Computed values

According to DFT (r2SCAN), an In atom occupying a Sn lattice site (In_Sn) in Cs2SnHgBr6 (space group Fm-3m, cubic) (1 out of 4) has a computed energy gap between occupied and unoccupied states of 0.000 eV.